Calculated properties

Task: estimate the HSE06 result for Cu3Au-type ZnPt3.
Answer: theoretical band gap 0.0 eV

Q: What does r²SCAN give for KLiZnTe2 (No. 119)?
A: The theoretical band gap is 2.0 eV.